Calculated properties

r2SCAN+rVV10 gives H₈P₄Si (P2₁/c, #14) a 3p-projected electron count per Si site in the occupied bands of 2.4, a 3p-projected electron count per P site in the occupied bands of 3.5, a phosphorus 3p band centre (filled states only, valence band top at zero) of -2.55 eV, a 1s-projected electron count per H site in the occupied bands of 1.0 and a hydrogen 1s band centre (filled states only, valence band top at zero) of -5.52 eV.
DFT-r2SCAN predicts that Nd5Co21B4 (P6/mmm) has a mean Nd Bader volume of 17.5 Å³, a mean Co Bader volume of 12.9 Å³ and a mean B Bader volume of 8.4 Å³.
r2SCAN+rVV10 predicts that PuO2(IO3)2 (P21/c) has an electron effective mass m_e* along the a direction of 8.7 m_0.
DFT-r2SCAN predicts that LaMgTl (P6̄2m, #189) has a 5d-projected electron count per La site in the occupied bands of 2.2, a barycentre of the filled part of the La 5d band referenced to the Fermi energy of -1.78 eV, a 4f-projected electron count per La site in the occupied bands of 0.1, a barycentre of the filled part of the La 4f band referenced to the Fermi energy of -1.12 eV, a 6s-projected electron count per Tl site in the occupied bands of 1.4 and a barycentre of the filled part of the Tl 6s band referenced to the Fermi energy of -7.01 eV.